First-principles data

| Crystal | Case | Theory | Remark | Result |
|---|---|---|---|---|
| AlMe2Cl adsorbed on aminated monoclinic HfO2(001), with 3.8 bridging NH2 and 3.8 bridging OH per nm² | adsorbed without dissociation, 0.95/nm² | RPA+rSE@PBEsol//r2SCAN+rVV10 | not checked against measurements; counts from the monomer, though the vapour can be largely dimers; the surface is metastable, as it has a lower form | adsorption energy (negative if bound) -2.05 eV |
| O₃ adsorbed at the a-Si₃N₄ surface with 4.3 nm⁻² NH₂ and 4.3 nm⁻² NH | adsorbed without dissociation, 0.86/nm² | rev-vdW-DF2//r2SCAN+rVV10 | not checked against measurements; one small patch, and a learned potential made the glass; the surface is metastable, as it has a lower form; at best metastable, as a reacted form is lower in r2SCAN+rVV10 | adsorption energy (negative if bound) -1.25 eV |
| CH₂ adsorbed on the clean Co(0001) surface | adsorbed without dissociation, 1.19/nm² | r2SCAN+rVV10 in VASP | this method missed its lab check | adsorption energy (negative if bound) -3.97 eV |
| PH₃ on Si(100)-(2×1) with each dimer atom capped by a single H | adsorbed without dissociation, 0.85/nm² | ωB97M-V//r2SCAN+rVV10 | not checked against measurements | adsorption energy (negative if bound) -0.29 eV |
| tricarbonyl(1,3-cyclohexadiene)ruthenium adsorbed on TiN(111), with a full layer of O in the places of the next N | coverage 1.08 per nm², intact | vdW-DF2 | not checked against measurements; an idealized termination | adsorption energy (negative if bound) -0.57 eV |
| SiMe3Cl adsorbed on amorphous SiO2 with 4.1 F per nm² | coverage 0.69 per nm², intact | rev-vdW-DF2//r2SCAN+rVV10 | not checked against measurements; one small patch, and a learned potential made the glass; the surface is metastable, as it has a lower form | adsorption energy (negative if bound) -0.48 eV |
| PH₃ on clean C54-TiSi₂(001) | adsorbed without dissociation, 0.64/nm² | RPBE | not checked against measurements; the thin slab distorts; the surface is metastable, as it has a lower form; at best metastable, as a reacted form is lower in r2SCAN+rVV10 | adsorption energy (negative if bound) -0.61 eV |
| TaCl₅/Ge(100) adsorption system, bare p(2×2) substrate with buckled dimers | adsorbed without dissociation, 0.78/nm² | HSE06-D3//r2SCAN+rVV10 | the same calculation in r2SCAN+rVV10 missed its lab check | adsorption energy (negative if bound) -2.03 eV |
| Mo(NtBu)2(NMe2)2 adsorbed on Mo(110), with half a layer of O in threefold hollows (2×1) | adsorbed without dissociation, 0.55/nm² | vdW-DF2 | not checked against measurements | adsorption energy (negative if bound) -1.43 eV |
| TiCl₄/m-ZrO₂(1̄11), hydroxylated (terminal OH: 2.3 nm⁻², bridging OH: 2.3 nm⁻², H₂O: 2.3 nm⁻²) | adsorbed without dissociation, 0.75/nm² | ωB97M-V//r2SCAN+rVV10 | not checked against measurements; partly dissociated, with a bond stretched by over 18%; a bond of the surface opens | adsorption energy (negative if bound) -2.50 eV |
| WF₄ adsorbate on W(110) | - | optB88-vdW//rev-vdW-DF2 | the same calculation in rev-vdW-DF2 missed its lab check | adsorption energy E_ads (negative = bound) -4.33 eV; formation energy (reference species: W(s), HF(g), H₂(g)) -4.42 eV |
| monatomic fluorine adsorbed on the (110) facet of gamma-phase TiAl terminated by aluminum atoms | - | RPBE//rev-vdW-DF2 | the same calculation in rev-vdW-DF2 missed its lab check | adsorption energy E_ads (negative = bound) -4.86 eV; formation energy ΔE_f with respect to gaseous HF and H₂ -1.18 eV |
| SiCl₄ adsorbed on the Co/Si-terminated CoSi(100) surface | - | optB88-vdW//rev-vdW-DF2 | the same calculation in rev-vdW-DF2 missed its lab check | adsorption energy E_ads (negative = bound) -0.71 eV; energy of formation from HCl(g), SiH₄(g) and H₂(g) -3.97 eV |
| BH₃ on Cl/Ru(0001) at an Cl precoverage of 5.9 atoms/nm² | 1.02 nm² surface supercell | RPBE//rev-vdW-DF2 | the same calculation in rev-vdW-DF2 missed its lab check on clean surfaces | adsorption energy E_ads (negative = bound) -1.55 eV; weakening of adsorption relative to the clean surface (positive if weaker) 0.82 eV |
| CH3 adsorbed on Al/Ir-terminated IrAl(110) | - | rev-vdW-DF2 | this method missed its lab check | adsorption energy E_ads (negative = bound) -2.04 eV; formation energy ΔE_f with respect to gaseous CH₄ and H₂ 0.42 eV |
| Ni(dmap)2 adsorbed on Ni-terminated δ-Ni2Si(100) (axes b < a < c) precovered with 5.1 I per nm² | 1.57 nm² cell, dmap: 1-dimethylamino-2-propoxide | rev-vdW-DF2 | this method missed its lab check on clean surfaces | adsorption energy E_ads (negative = bound) -1.14 eV |
| N2 adsorbed on Ni/Si-terminated NiSi(111) | - | optB88-vdW//rev-vdW-DF2 | the same calculation in rev-vdW-DF2 missed its lab check | adsorption energy E_ads (negative = bound) -0.25 eV; formation energy ΔE_f with respect to gaseous NH₃ and H₂ 1.30 eV |
| HBr adsorbed on hydroxylated bixbyite In₂O₃(111) with 3.4 × 10¹⁴ bridging OH per cm² | adsorbed without dissociation, 0.56/nm² | ωB97M-V//r2SCAN+rVV10 | not checked against measurements; at best metastable, as a reacted form is lower in r2SCAN+rVV10 | adsorption energy (negative if bound) -0.35 eV |
| HfCl4 adsorbed on fluorinated MgO(111), with 13.1 bridging F per nm² | adsorbed without dissociation, 1.09/nm² | HSE06-D3//r2SCAN+rVV10 | not checked against measurements | adsorption energy (negative if bound) -0.65 eV |
| Hf(NMe2)4 adsorbed on hydroxylated wurtzite ZnO(10-10), with 3.0 terminal OH, 3.0 bridging OH and 3.0 H2O per nm² | adsorbed without dissociation, 0.75/nm² | RPBE-D3//r2SCAN+rVV10 | not checked against measurements; at best metastable, as a reacted form is lower in r2SCAN+rVV10 | adsorption energy (negative if bound) -1.39 eV |
| pyridine adsorbed on bare α-Al2O3(0001) | adsorbed without dissociation, 0.73/nm² | r2SCAN+rVV10 | - | adsorption energy (negative if bound) -2.03 eV |
| BuNH2 adsorbed on bare α-MoO3(010) | adsorbed without dissociation, 0.77/nm² | HSE06-D3//r2SCAN+rVV10 | - | adsorption energy (negative if bound) -0.50 eV |
| HfI4 adsorbed on Si0.5Ge0.5(100)-(2×1), with one H on each dimer atom | coverage 0.82 per nm², intact | ωB97M-V//r2SCAN+rVV10 | not checked against measurements; one random arrangement of the alloy | adsorption energy (negative if bound) -0.70 eV |
| Hf(NMe2)4 adsorbed on θ-TaN(0001), with a full layer of NH in the places of the next N | adsorbed without dissociation, 1.12/nm² | vdW-DF2 | not checked against measurements; an idealized termination | adsorption energy (negative if bound) -0.83 eV |
| SiH4 adsorbed on fluorinated anatase TiO2(001), with 4.7 terminal F per nm² | adsorbed without dissociation, 0.78/nm² | RPBE-D3//r2SCAN+rVV10 | not checked against measurements; the real surface's reconstruction is left out | adsorption energy (negative if bound) -0.30 eV |
| RuCpEt(CO)2 adsorbed on bare Cu(111) | coverage 1.14 per nm², intact | vdW-DF2 | the same calculation in r2SCAN+rVV10 missed its lab check | adsorption energy (negative if bound) -0.58 eV |
| CH₃Cl adsorbate on Rh(111) | - | r2SCAN+rVV10//rev-vdW-DF2 | the same calculation in rev-vdW-DF2 missed its lab check; the slab's lower magnetic state isn't used | adsorption energy E_ads (negative = bound) -0.76 eV; energy of formation from CH₄(g), HCl(g) and H₂(g) 0.18 eV |
| adsorbed WF₆ on fluorinated bixbyite-phase Y₂O₃(111) with a bridging F density of 3.1 nm⁻² | adsorbed without dissociation, 0.52/nm² | ωB97M-V//r2SCAN+rVV10 | not checked against measurements | adsorption energy (negative if bound) -2.83 eV |
| C2H6 adsorbed on Al-terminated Al3Ta(110) | - | optB88-vdW//rev-vdW-DF2 | the same calculation in rev-vdW-DF2 missed its lab check | adsorption energy E_ads (negative = bound) -0.26 eV; formation energy ΔE_f with respect to gaseous CH₄ and H₂ 0.45 eV |
| EtCpH on Ir(111) | EtCpH: 1-ethylcyclopentadiene | rev-vdW-DF2 | this method missed its lab check | adsorption energy E_ads (negative = bound) -2.56 eV; formation energy ΔE_f with respect to gaseous CH₄ and H₂ 4.54 eV |
| CH3CH(CH3)NCHCH3 adsorbed on Al-terminated θ-CuAl2(001) | - | optB88-vdW//rev-vdW-DF2 | the same calculation in rev-vdW-DF2 missed its lab check | adsorption energy E_ads (negative = bound) -2.25 eV; energy of formation from CH₄(g), NH₃(g) and H₂(g) 2.22 eV |
| SiHCl3 adsorbed on a free sheet of graphene | coverage 0.77 per nm², intact | RPBE-D3//r2SCAN+rVV10 | not checked against measurements | adsorption energy (negative if bound) -0.35 eV |